Computed values

α-SiO₂ (cristobalite) (101) functionalized with 4.9 NH₂ groups per nm², etch step (*O)3Si(NH2) + HF(g) → (*O)2SiF(NH2) + *OH (HF breaking the Si-O back bond, with a neighbouring group of the surface as the proton's relay), 1.63 nm² cell by r²SCAN+rVV10 (remark: the surface is metastable, as it has a lower form; charges from the smooth valence density) -> total Bader charge of the gas-derived atoms in the adsorbed product state -0.40 e
β-Si₃N₄(0001) at surface densities of 6.0 Cl nm⁻² and 6.0 NH nm⁻², etch step (*N)2(*NH)SiCl + HCl(g) → (*N)(*NH)SiCl2 + *NH (HCl breaking the Si-N back bond (to *N)), 1.50 nm² cell by r²SCAN+rVV10 (remark: the product is barely a minimum; charges from the smooth valence density) -> total Bader charge of the gas-derived atoms in the adsorbed product state -0.28 e